r²SCAN run on Np(P2S6)2 (space group I41/a) finished: upper limit of the phonon spectrum = 626 cm-1, frequency of the uppermost LO branch as q → 0 = 626 cm-1, first moment of the normalized phonon density of states = 270 cm-1, TD derived from the average phonon frequency = 518 K, maximum phonon gap = 112 cm-1, zero-point energy (ZPE) = 50.2 meV atom⁻¹
r²SCAN run on o-MgB12C2 finished: upper limit of the phonon spectrum = 1246 cm-1, first moment of the normalized phonon density of states = 716 cm-1, TD derived from the average phonon frequency = 1373 K, maximum phonon gap = 155 cm-1, zero-point energy (ZPE) = 133.1 meV atom⁻¹, gravimetric heat capacity at constant volume (298 K) = 0.903 J/(g K)
r²SCAN run on monoclinic Rb2Cr2O7 (space group C2/c, no. 15) finished: upper limit of the phonon spectrum = 1040 cm-1, frequency of the uppermost LO branch as q → 0 = 1040 cm-1, first moment of the normalized phonon density of states = 364 cm-1, TD derived from the average phonon frequency = 699 K, maximum phonon gap = 178 cm-1, zero-point energy (ZPE) = 67.7 meV atom⁻¹
r²SCAN run on Hf3Cu4Ge2 (space group P-62m) finished: upper limit of the phonon spectrum = 264 cm-1, first moment of the normalized phonon density of states = 160 cm-1, TD derived from the average phonon frequency = 307 K, maximum phonon gap = 0 cm-1, zero-point energy (ZPE) = 29.7 meV atom⁻¹, gravimetric heat capacity at constant volume (298 K) = 0.227 J/(g K)